DFT results

When the reaction O-Sb(OEt)2* + Sb(SiMe3)3 → O-Sb(OEt)(Sb(SiMe3)2)* + SiMe3(OEt) (ligand swap with a co-reactant; following O-H* + Sb(OEt)3 → O-Sb(OEt)2* + EtOH; the grafted Sb is bonded to one O of the surface) on α-cristobalite SiO2(101) with 4.9 single silanols per nm² (1.63 nm² cell) is calculated with r2SCAN+rVV10, the ZPE correction to the activation barrier, relative to the adsorbed state is -0.02 eV, the difference in zero-point energy between the transition state and the separated reactants is -0.02 eV, the ΔE$_{ZPE}$ of adsorption, prior to reaction is 0.00 eV and the zero-point vibrational energy (ZPVE) correction to the reaction energy between separated reactants and separated products is 0.02 eV.

When the reaction N2H4 → NH2* + NH2* (dissociative adsorption) on clean (111) surface of Cu (surface cell area 0.88 nm²) is calculated with r2SCAN+rVV10, the ZPE correction to the activation barrier, relative to the adsorbed state is -0.15 eV, the difference in zero-point energy between the transition state and the separated reactants is -0.09 eV, the ΔE$_{ZPE}$ of adsorption, prior to reaction is 0.07 eV and the zero-point vibrational contribution to the energy of reaction, with the separated reactants as the zero of energy and the product as the final state is -0.06 eV.

We ran r2SCAN+rVV10 on the etch step (*Ge)(*GeH)2Ge• + COF2(g) → (*Ge)(*GeH)2GeF + COF(g) (the dangling bond taking F from COF2) on H-terminated Ge(110) (one H per surface Ge atom) (1.36 nm² supercell) and found that its zero-point energy correction to the barrier relative to the adsorbed reactant is -0.09 eV, its zero-point correction to the barrier measured from the separated reactants is -0.08 eV, its ΔZPE_ads (before reaction) is 0.02 eV and its zero-point contribution to ΔE$_{rxn}$ from separated reactants to separated products is -0.10 eV.

When the etch step (*O)2(*SiCl)SiCl → the surface without it + SiCl2(g) (SiCl2 leaving, with its neighbour's Cl; O inserted in two of its back bonds) on Si(100)-(2×1), with one Cl on each dimer atom (1.18 nm² cell) is calculated with r2SCAN+rVV10 (remark: its electronic state is in doubt; other bonds change too; the saddle covers only part of the step), the ZPE correction to E$_a$ is -0.06 eV.

We ran r2SCAN+rVV10 on the reaction N-H* + SiBr4 → N-SiBr3* + HBr (first ligand exchange) on β-phase Si$_3$N$_4$(0001) at coverages of 6.0 NH$_2$ nm⁻² and 6.0 NH nm⁻² (1.50 nm² surface cell) and found that its ZPE correction to the activation energy relative to the adsorbed state is 0.02 eV, its zero-point vibrational energy (ZPVE) correction to the transition state energy with respect to the isolated reactants is 0.03 eV, its ΔE$_{ZPE}$ for reactant adsorption before reaction is 0.01 eV and its change in zero-point energy from isolated reactants to isolated products is -0.14 eV.

When the etch step *Ga + *NH + HF(g) + HF(g) → *Ga-F + *NH-H + HF(g) (HF splitting its H-F bond over Ga and NH, with a second HF as the proton's relay) on slab of GaN(10$\bar{1}$0) with one NH$_2$ adsorbed at each top-layer Ga site and one H at each top-layer N site (0.99 nm² supercell) is calculated with r2SCAN+rVV10 (remark: other bonds change too; the saddle covers only a later part of the step; the saddle may be that of another motion), the zero-point correction to the activation barrier (from the start of the path) is 0.01 eV and the zero-point correction to the barrier measured from the separated reactants is 0.20 eV.

When the reaction N-H* + ZrCp(NMe2)3 → N-Zr(C5H5)(NMe2)2* + HNMe2 (first ligand exchange) on TiN(111), with a full layer of NH in the places of the next N (surface cell area 0.93 nm²) is calculated with r2SCAN+rVV10 (remark: crowded by its periodic images), the ZPE correction to the activation barrier, relative to the adsorbed state is 0.08 eV and the difference in zero-point energy between the transition state and the separated reactants is 0.11 eV.

When the reaction MoCl5 → MoCl4* + Cl* (dissociative adsorption) on clean (111) surface of Pd (surface cell area 1.05 nm²) is calculated with r2SCAN+rVV10 (remark: r2SCAN+rVV10's magnetism here may be an artefact), the ZPE correction to the activation barrier, relative to the adsorbed state is -0.01 eV, the difference in zero-point energy between the transition state and the separated reactants is 0.00 eV, the ΔE$_{ZPE}$ of adsorption, prior to reaction is 0.01 eV and the zero-point vibrational contribution to the energy of reaction, with the separated reactants as the zero of energy and the product as the final state is 0.00 eV.